When orthorhombic CrB (021) grown on hexagonal MoS₂ (0001) is calculated with r2SCAN+rVV10 (remark: this method failed a lab check: work of separation), the work of separation is 2.24 J m⁻². When cubic LiBr (100) grown on cubic BaO (100), fit 2 is calculated with r2SCAN+rVV10, the work of separation is 0.395 J m⁻², the minimum distance across the interface d_min is 1.80 Å and the interface dipole (ID) is 1.31 eV. We ran r2SCAN+rVV10 on hexagonal Ru₂B₃ (10-10) grown on rhombohedral Sb (0001) and found that its work of separation is 1.49 J m⁻², its minimum distance across the interface d_min is 2.25 Å and its interfacial contact potential is 0.842 eV. We ran r2SCAN+rVV10 on tetragonal Ti₅Te₄ (110) grown on cubic LaS (100) and found that its work of separation is 0.804 J m⁻², its minimum distance across the interface d_min is 2.76 Å and its interfacial contact potential is 1.83 eV. When orthorhombic perovskite BaTiO₃ (100) grown on tetragonal BiOF (001) is calculated with r2SCAN+rVV10, the work of separation is 0.918 J m⁻², the minimum distance across the interface d_min is 2.07 Å and the interface dipole (ID) is 0.867 eV. We ran r2SCAN+rVV10 on Pm-3m Ca3BiN(110) on R-3c AlF3(10-14) and found that its work of separation is 0.868 J m⁻², its minimum distance across the interface d_min is 2.36 Å and its interface dipole (ID) is -3.19 eV. When the K (110)/polar orthorhombic hafnia-type HfO₂ (100) interface is calculated with r2SCAN+rVV10 (remark: this method failed a lab check: a work of adhesion's change between two substrates), the work of separation is 0.630 J m⁻², the adhesion energy W_ad (capped at twice the metal's surface energy) is 0.265 J m⁻² and the Young–Dupré contact angle is 0 degrees. We ran r2SCAN+rVV10 on hexagonal Li₃As (0001) grown on hexagonal Si₃N₄ (0001), fit 2 and found that its work of separation is 2.52 J m⁻², its minimum distance across the interface d_min is 1.85 Å and its interface dipole (ID) is -2.75 eV.